Calculated properties

1. CrZn₄, slab model of the (110) surface, about 13 Å thick ({210} on the underlying cubic axes): HSE06 density of states within about 0.2 eV of the Fermi level 0.233 states/eV per atom, spin polarisation near the Fermi level -18.76 %
2. In6Ga2Bi [C2/m], (100) surface, 9.6 Å film: vdW-DF3-opt1 (remark: doubtful) density of states within about 0.2 eV of the Fermi level 0.417 states/eV per atom
3. Ta₅Pt [Cmmm]: r2SCAN+SOC density of states within about 0.2 eV of the Fermi level 0.726 states/eV per atom
4. CaIrB [C2/m], (110) surface plane, 10.9 Å film: r2SCAN+SOC density of states within about 0.2 eV of the Fermi level 0.326 states/eV per atom
5. AuAgIn [I4mm], (110) surface plane, 10.1 Å film: r2SCAN density of states within about 0.2 eV of the Fermi level 0.290 states/eV per atom
6. In₂TeSe [R-3m], (11-20) surface plane, 6.4 Å film: HSE06 density of states within about 0.2 eV of the Fermi level 0.281 states/eV per atom
7. Ag₅In₄ [P-1], (001) surface plane, 8.8 Å film: optPBE-vdW density of states within about 0.2 eV of the Fermi level 0.416 states/eV per atom
8. MnPtAl [P63/mmc], (11-20) surface, 4.3 Å film: r2SCAN density of states within about 0.2 eV of the Fermi level 0.666 states/eV per atom, spin polarisation near the Fermi level -29.97 %, largest spin moment on one atom 4.017 μB